B3LYP-D4/C-PCM gives the aqueous cleavage of the Ge-O bond of GeH2(GeH3)-OH (a cluster model of germanium) by HF with H3O⁺ (3 additional explicit water molecules, 1 M preassociated etchant, associative pathway) (remark: this method missed its lab check; rough, as its top isn't a saddle) a Gibbs free energy increase at 25 °C between the two points that define the ωB97M-V barrier of 13.7 kJ/mol.

DFT-r2SCAN gives Mg_Al-N_O in α-Al2O3 (R-3c, #167) (charge +2, atom: O with 1 N at 1.50 Å, 2 Al at 1.91 to 2.01 Å and 1 Mg at 2.07 Å, 1.5 Å from the defect) a ground-state Bader charge of O of -1.08 e and a defect-induced change in the Bader charge on oxygen of 0.59 e.

ωB97M-V//ωB97X-D3(BJ) gives the gas-phase reaction of HfI4 with CH3C(O)OH to form Hf(CH3C(O)O)I3 by proton transfer and HI elimination (remark: this method missed its lab check on transition metals' reaction enthalpies) a ΔH_r(T = 298 K) of -34.1 kJ/mol, a ΔG_rxn (100 °C, 1 bar) of -32.2 kJ/mol, a ΔG_rxn (200 °C, 1 bar) of -31.5 kJ/mol, a ΔG_rxn (300 °C, 1 bar) of -31.0 kJ/mol and a ΔG_rxn (400 °C, 1 bar) of -30.5 kJ/mol.

rev-vdW-DF2 gives H in-diffusion at the ferromagnetic Co(0001) surface (initial state: most stable surface site, final state: most stable subsurface site down to 2.15 Å, moving atom: the most weakly adsorbed of 7 H per cell (14.7 nm⁻²), others remain adsorbed) (remark: not checked against measurements; the saddle leads to a state with another adatom moved) an overall barrier height excluding zero-point energy of 0.80 eV, a ZPE correction to the activation energy of 0.02 eV and a preexponential factor A at 300 °C of 9.7e+12 s⁻¹.